DFT results

rev-vdW-DF2//r2SCAN+rVV10 gives the reaction Sb (adatom) + As (top layer) → Sb (top layer) + As (adatom) (incorporation of an adatom) on clean InAs (110) (surface supercell of 1.57 nm²) (remark: not checked against measurements) an incorporation energy (negative if favourable) of 0.34 eV. rev-vdW-DF2//r2SCAN+rVV10 gives the reaction Zn (adatom) + Ga (top layer) → Zn (top layer) + Ga (adatom) (incorporation of an adatom) on clean GaSb(110) (1.58 nm² cell) (remark: not checked against measurements; includes a rearrangement of the surface) an incorporation energy (negative if favourable) of -0.18 eV. HSE06-D3(BJ)//r2SCAN+rVV10 predicts that the reaction N (adatom) + P (top layer) → N (top layer) + P (adatom) (incorporation of an adatom) on clean InP(110) (1.47 nm² cell) (remark: not checked against measurements; includes a rearrangement of the surface) has an incorporation energy (negative if favourable) of 0.41 eV. RPBE//r2SCAN+rVV10 gives the reaction Bi (adatom) + Si (top layer) → Bi (top layer) + Si (adatom) (incorporation of an adatom) on clean strained-Si (001) surface (2×1, +3.0% in-plane strain) (surface supercell of 2.51 nm²) (remark: not checked against measurements; a bare dimer is flat rather than buckled in some state; its electronic state is in doubt; on this stretched face a flat dimer may be lower) an incorporation energy (negative if favourable) of 0.03 eV.